{"formula": "CuPdAu10", "sg": "C2/m", "xc": "PET-MAD-S 1.6 (machine-learned potential)", "volume [Å3/atom]": 17.1}